Calculated properties

We ran DFT (r2SCAN) on an O atom (bonded to 2 In and 2 Zn; 3.16 Å from the defect) at interstitial H (charge +1; as a hydroxyl; nearest metals Zn at 2.4 Å, Zn at 2.5 Å, Zn at 2.6 Å, Zn at 2.7 Å and In at 2.7 Å) in a-InZnO (In:Zn = 1:2) (remark: such values missed their lab check; a learned potential made the glass) and found that its quadrupole coupling C_Q of ¹⁷O is 1.77 MHz and its field-gradient asymmetry η is 0.56. When interstitial H in amorphous In-Ga-Sn oxide (In:Ga:Sn = 4:1:1) (mean over sites, Fermi level at the conduction band minimum, against ½H2) is calculated with HISS (remark: a learned potential made the glass; not checked against measurements), the formation energy (charge +1) is -0.90 eV and the formation energy (charge -1, counting only the hydride at -1) is 1.10 eV. We ran rev-vdW-DF2 with spin-orbit coupling on an antiparallel bilayer of CdI2-type ZnBr2 on GaSe in AbbA CbA stacking (stacking written from the bottom layer up, anion sites capitalized, lattice mismatch fully accommodated by strain) (remark: not checked against measurements) and found that its valence band maximum relative to the vacuum above (at 0.21 of the way from Γ to K) is -5.862 eV, its share of the valence band maximum on layer 1 from the bottom is 94 %, its share of the valence band maximum on layer 2 from the bottom is 6 %, its conduction band minimum relative to the vacuum above (at Γ) is -4.079 eV, its share of the conduction band minimum on layer 1 from the bottom is 74 % and its share of the conduction band minimum on layer 2 from the bottom is 26 %. We ran r²SCAN+rVV10 on an N atom (in C4H12N2Ti; bonded to 2 C and Ti, and to Ir of the surface) of the adsorbed product of the step Ti(NMe2)3* → Ti(NMe2)2* + NMe2* (earlier: Ti(NMe2)4 dissociates at its bond to NMe2) on bare Ir(111) (coverage 0.98 per nm²) (remark: the product may have lower forms) and found that its shortest bond length N-C is 1.46 Å, its longest bond length N-C is 1.47 Å, its bond length N-Ti is 2.04 Å, its bond length N-Ir (to the surface) is 2.17 Å and its height above the adsorbate-free surface's top heavy atom is 2.3 Å. We ran harmonic transition-state theory on RPBE//rev-vdW-DF2 on the reaction Cu(cod)* → Cu* + cod* on Al/Cu-terminated θ-CuAl2(101) (cod: 1,5-cyclooctadiene) (remark: the saddle has no imaginary mode on a rigid slab; an earlier saddle may be higher) and found that its log10 of the forward rate constant in s⁻¹ (200 °C) is 12.7, its log10 of the forward rate constant in s⁻¹ (300 °C) is 12.7, its log10 of the forward rate constant in s⁻¹ (400 °C) is 12.7 and its log10 of the backward rate constant in s⁻¹ (300 °C, per site at unit coverages) is 11.4. When a C atom (bonded to 3 H and O) of intact adsorbed MeOH on amorphous Si3N4 with 4.3 F and 4.3 NH per nm² (coverage 0.86 per nm²) is calculated with r²SCAN+rVV10 (remark: one small patch, and a learned potential made the glass; the surface is metastable, as it has a lower form), the bond length C-H is 1.09 Å, the bond length C-O is 1.44 Å and the height above the adsorbate-free surface's top heavy atom is 1.2 Å. When a vacancy on the aluminum sublattice adjacent to a zinc-for-aluminum substitution in α-alumina (R-3c, No. 167) (Q = -2, S = 1, ~C1) is calculated with r²SCAN on HSE06 geometries, the net spin on all the Al atoms is -0.02 electrons, the net spin on all the O atoms is 1.98 electrons and the net spin on all the Zn atoms is 0.04 electrons. When a vacancy on the oxygen sublattice adjacent to a nitrogen-for-oxygen substitution in m-hafnium oxide (at O sites with 4 Hf neighbors (average 2.20 Å) and 3 Hf neighbors (average 2.08 Å), spin moment 0 μB in the +1 charge state and 1 μB in the 0 charge state) is calculated with HISS + one-dimensional multiphonon theory with HSE06 coupling (remark: other routes probably dominate; such values missed their lab check badly, and real capture can be far faster), the direct multiphonon capture cross-section at 300 K (electron capture at charge +1) is 4.1e-16 cm². We ran LAK on r²SCAN geometries on an O atom (bonded to 2 In and 2 Zn; 3.13 Å from the defect) at an O vacancy holding one H (charge +1; as H on metal; the missing O was bonded to 3 In; nearest metals In at 1.7 Å, In at 2.0 Å, In at 3.3 Å, Zn at 3.5 Å and In at 3.6 Å) in a-InZnO (In:Zn = 2:1) (remark: such values missed their lab check; a learned potential made the glass; includes a lasting rearrangement of the glass) and found that its quadrupole coupling C_Q of ¹⁷O is -2.25 MHz. When the aqueous cleavage of the Hf-O bond of Hf(OSiH3)2(OH)-OSiH3 (a cluster model of a silicate of Hf) by HCl (3 further explicit waters, etchant at 1 mol/L, its parts already together, a path on which the metal first binds the new group) is calculated with LC-ωPBE-D3(BJ)/SMD//B3LYP-D4 (remark: this method missed its lab check; includes the metal's uptake of water; the metal may hold too few waters; forms with a further bridge, which can be much lower, were left out), the Gibbs energy of the product complex relative to the separated reactants (25 °C) is -54.3 kJ/mol. We ran RPBE on r²SCAN geometries on the recoil ejection of Si from the surface of 4H-SiC(000-1), with one H on each top C atom (kick along the outward normal to the Si atom, which has 4 Si-C bonds to the surface and lies 1.70 Å below the highest atom, 0.98 nm² cell at 0 K) (remark: not checked against measurements) and found that its frozen-atom removal energy (to take neutral Si far away with every atom frozen) is 12.48 eV. When the reaction O-H* + InMe3 → O-InMe2* + CH4 (first ligand exchange) on hydroxylated In2O3 (bixbyite) (111), 3.4 bridging OH/nm^2 (1.78 nm² surface cell) is calculated with HSE06-D3(BJ)//r²SCAN+rVV10 (remark: r2SCAN+rVV10 missed its lab check on barriers; the path ends above the lowest product, and the step's own rise may be far lower), the overall barrier (largest rise from any state to a later one, desorption included) is 0.89 eV.